an O vacancy with added F near the interface of amorphous HfO2 on amorphous In3GaZn2O8, 6.4 Å into the amorphous In3GaZn2O8 from interface 1 / HISS (remark: one site in one model; shallow levels aren't counted) / q for E$_{VBM}$ ≤ E$_F$ ≤ E$_{CBM}$ in a-In$_3$GaZn$_2$O$_8$: 1 e
In-site Si near the a-Al$_2$O$_3$/a-In$_3$GaZn$_2$O$_8$ interface, 2.3 Å into the a-In$_3$GaZn$_2$O$_8$ from interface 1 / HISS (remark: one site in one model; shallow levels aren't counted) / q for E$_{VBM}$ ≤ E$_F$ ≤ E$_{CBM}$ in a-In$_3$GaZn$_2$O$_8$: 1 e